Calculated properties

Crystal & Symmetry & Case & Theory & Remark & Result \\
\hline
Na4K2I5Cl & C2/m & +3.6% shear strain between [010] and [001] & DFT-HSE06 & - & average nearest-neighbour interatomic distance 3.144 Å; smallest first-neighbour distance of potassium 3.088 Å; longest K–X distance (X = first-shell neighbor) 3.488 Å \\
CuGaSnSe$_{4}$ & Imma, orthorhombic & on the lattice of CuAlSnSe4 & DFT-r2SCAN & - & average nearest-neighbour interatomic distance 2.476 Å; average of the 6 shortest interatomic distances from the Ga site 2.608 Å \\
LuSe2 & Pmmn & +3% uniaxial strain along [100], other dimensions held & DFT-PBEsol & doubtful: the cells may differ in a second way, such as a distortion that only some of them made, so their differences needn't come from the stated change & average nearest-neighbour interatomic distance 2.799 Å; smallest first-neighbour distance of lutetium 2.866 Å; longest Lu–X distance (X = first-shell neighbor) 3.060 Å \\
WTi$_{2}$S$_{6}$ & P$\bar{6}$m2, hexagonal & on the lattice of WMo2S6 & r²SCAN+D3(BJ) & - & average nearest-neighbour interatomic distance 2.394 Å; average of the 6 shortest interatomic distances from the Ti site 2.389 Å \\
HfZr5GaSb2 & Amm2 & -3% biaxial strain in the (001) plane, other dimensions held & DFT-r2SCAN & - & average nearest-neighbour interatomic distance 2.803 Å; smallest first-neighbour distance of hafnium 2.646 Å; longest Hf–X distance (X = first-shell neighbor) 3.302 Å \\
CaNi2Sb2O4Se2 & I4/mmm & +2.4% uniaxial strain along [110], other dimensions held & r²SCAN+rVV10 & - & average nearest-neighbour interatomic distance 2.204 Å; smallest first-neighbour distance of oxygen 2.092 Å; longest O–X distance (X = first-shell neighbor) 2.092 Å \\
Ti$_{3}$STe$_{5}$ & P3m1, trigonal & on the lattice of Hf3STe5 & rev-vdW-DF2 & - & average nearest-neighbour interatomic distance 2.734 Å; d$_{avg}$ (Ti site to first-shell neighbours) 2.734 Å \\
Ni$_{2}$AgCu$_{5}$ & Pmm2, orthorhombic & -3% uniaxial strain along [100], other dimensions held & DFT-r2SCAN & - & average nearest-neighbour interatomic distance 2.478 Å; smallest first-neighbour distance of silver 2.521 Å; longest Ag–X distance (X = first-shell neighbor) 2.788 Å \\
TmMn$_{2}$Ge$_{2}$ & I4/mmm, tetragonal & +3% biaxial strain in the (110) plane, other dimensions held & DFT-PBEsol & - & average nearest-neighbour interatomic distance 2.552 Å; smallest first-neighbour distance of manganese 2.427 Å; longest Mn–X distance (X = first-shell neighbor) 2.427 Å \\
MnBi2O6 & P-31m & - & DFT-r2SCAN & doubtful: the cell's symmetry or starting geometry may have kept it from a lower structure & average nearest-neighbour interatomic distance 2.015 Å; average of the 6 shortest interatomic distances from the Mn site 1.952 Å \\
CaAg$_{2}$Si$_{2}$ & I4/mmm, tetragonal & +2.4% biaxial strain in the (100) plane, other dimensions held & DFT-r2SCAN & - & average nearest-neighbour interatomic distance 2.629 Å; smallest first-neighbour distance of silver 2.634 Å; longest Ag–X distance (X = first-shell neighbor) 2.660 Å \\
Co$_{3}$GeSi & Cmcm, orthorhombic & -2.4% biaxial strain in the (001) plane, other dimensions held & DFT-PBEsol & - & average nearest-neighbour interatomic distance 2.261 Å; smallest first-neighbour distance of silicon 2.224 Å; longest Si–X distance (X = first-shell neighbor) 2.350 Å \\
TaS$_{2}$ & R$\bar{3}$m, rhombohedral & +2% uniaxial strain along [0001], other dimensions held & r²SCAN+D3(BJ) & - & average nearest-neighbour interatomic distance 2.467 Å; smallest first-neighbour distance of sulfur 2.466 Å; longest S–X distance (X = first-shell neighbor) 2.467 Å \\
Y2OsPt3Si4 & P-4m2 & +2.4% biaxial strain in the (001) plane, other dimensions held & DFT-r2SCAN & - & average nearest-neighbour interatomic distance 2.606 Å; smallest first-neighbour distance of silicon 2.445 Å; longest Si–X distance (X = first-shell neighbor) 2.471 Å \\
TlFeCl$_{6}$ & R$\bar{3}$, rhombohedral & spins up-up-down & DFT-PBEsol & - & average nearest-neighbour interatomic distance 2.395 Å \\
ordered Mg$_{0.25}$Cd$_{0.25}$Zn$_{0.5}$O & R3m, rhombohedral & +3% biaxial strain in the (11-20) plane, other dimensions held & DFT-r2SCAN & - & average nearest-neighbour interatomic distance 2.027 Å; smallest first-neighbour distance of oxygen 1.980 Å; longest O–X distance (X = first-shell neighbor) 2.264 Å \\